Simulation summary

5L WS2 (AbA BaB AcA BaB AbA), stacking order: bottom → top, anions: uppercase by r2SCAN+rVV10 -> a (constrained to the monolayer lattice constant aML) 3.173 Å
the gas-phase reaction AlMe2(SiMe3) → AlMe2 + SiMe3 by ωB97M-V//PBE0-D3(BJ) (remark: not checked against measurements) -> DH_298 (bond dissociation enthalpy) 293.1 kJ mol⁻¹, Gibbs free energy change of the reaction at 298 K and 1 bar 250 kJ mol⁻¹, Gibbs free energy change of the reaction at 500 K and 1 bar 218 kJ mol⁻¹, Gibbs free energy change of the reaction at 700 K and 1 bar 187 kJ mol⁻¹
monoclinic HfO2, carbon in an interstitial position (C_{i}), charge +2, C1 symmetry, local vibrational mode: the highest of 3 by RPBE at r2SCAN's lattice (remark: its lab check passed, but had no case like this) -> harmonic frequency 1246 1/cm
an adatom of Ag on free-standing monolayer 2H-MoS2 by r2SCAN+rVV10+SOC (remark: such values missed their lab check) -> (+/0) defect level above the top of the valence band 0.99 eV, donor ionization energy (+/0) 0.74 eV, ε(+1/0) − E_vac -5.13 eV, acceptor ionization energy (0/-) 2.11 eV, (0/-) defect level below the bottom of the conduction band -0.38 eV, ε(0/-1) − E_vac -4.01 eV
EtNH2 adsorbed on bare Rh(111), adsorbed without dissociation, 1.01/nm² by rev-vdW-DF2 -> shortest interfacial N-Rh bond, adsorbate N to substrate Rh 2.15 Å
(101)-oriented α-cristobalite SiO2 with 4.9 single surface silanol groups per square nanometer, etch step (*O)SiF3 + CH3F(g) → *OCH3 + SiF4(g) (CH3F breaking the last Si-O back bond; once the site has reacted with 2 HF), 1.63 nm² supercell by HSE06-D3(BJ)//r2SCAN+rVV10 -> calculated electronic gap of the starting thin slab model, counting surface states 7.73 eV, E_HOMO − E_vac of the slab before reaction -9.20 eV, position of the slab's lowest empty level prior to reaction, with the vacuum level set to zero -1.47 eV, calculated HOMO–LUMO gap of the thin slab after the step (including surface states, any gaseous product removed) 7.51 eV, highest occupied energy level of the slab relative to vacuum after the reaction step and removal of any gaseous product -8.67 eV, E_LUMO of the reacted slab (E_vac = 0, any gas product removed) -1.17 eV
gas-phase dissociative electron attachment e⁻ + AlMeBr → AlBr⁻ + CH3 by PBE0-D3(BJ)//ωB97X-D3(BJ) (remark: not checked against measurements) -> thermodynamic energy threshold E_thr at 0 K 1.18 eV
the aqueous cleavage of the Zr-O bond of Zr(OH)3-OZr(OH)3 (a cluster model of ZrO2) by H2SO4, 3 further explicit waters, etchant at 1 mol/L, its parts already together, a path on which the metal first binds the new group by ωB97M-V/SMD//B3LYP-D4 (remark: this method missed its lab check; includes the metal's uptake of water; the metal may hold too few waters; forms with a further bridge, which can be much lower, were left out) -> ΔE_elec of the product complex vs. separated reactants -200.7 kJ mol⁻¹
decomposition of surface-bound Ir(cyclo-CH2CHCHCHCHCH) to adsorbed Ir and adsorbed cyclo-CH2CHCHCHCHCH on iridium (111) by RPBE//rev-vdW-DF2 (remark: this method puts whole depositions too far uphill) -> reaction energy for separately adsorbed reactants and products 0.91 eV
wurtzite GaN with Mg on 8.33% of the cation sites and Ti on 8.33% of the cation sites, stress-free, one quasi-random Ga40Mg4Ti4N48 cell, lowest unconstrained path found for polarization reversal in 48 formula units by HSE06 on r2SCAN+rVV10 geometries (remark: not checked against measurements) -> polarization switching barrier 93.8 meV per formula unit
zinc at the coincidence-lattice interface of rhodium (111) with the titanium-terminated (111) face of TiN, one solute per 1.00 nm² of interface, lattice-matched at 16:13 surface cells with a 13.9° twist, mismatch strain of -0.4% and -0.4% taken up by TiN by r²SCAN (remark: not checked against measurements; an idealized interface, with no sites tried inside the TiN; the conductor would break within itself first) -> ΔE_seg (free surface) for a solute moving from a bulk Rh substitutional site onto the TiN fracture surface, negative if bound 0.40 eV
water molecule taken up intact or as two OH groups by an amorphous oxide of indium, gallium and zinc in the atomic ratio 1:3:2, Fermi level at the conduction band minimum, against water vapour by HISS (remark: a learned potential made the glass; not checked against measurements, and a related check on crystals missed; without dispersion) -> standard deviation over sites beside voids of the formation energy (charge 0, as two hydroxyls) 0.35 eV, standard deviation over sites beside voids of the formation energy (charge 0, as a whole molecule) 0.22 eV